| Formula | Space group | Case | Functional | a_iso(¹⁴N) [MHz] | ¹⁴N anisotropic hyperfine constant b (A∥ = a + 2b) [MHz] | Quadrupolar coupling constant CQ for nitrogen-14 [MHz] | N↑ − N↓ in the atom's Voronoi cell [electrons] |
|---|---|---|---|---|---|---|---|
| wurtzite AlN | P63mc | Li on Al's site next to a vacancy of N, charge +2, spin 1/2, about Cs symmetry, nucleus: N with 4 Al at 1.89 to 1.90 Å, 2.9 Å from the atom with the most spin, mean of 2 alike | PBEsol on HSE06 geometries | 1.99 | 2.82 | 0.33 | 0.053 |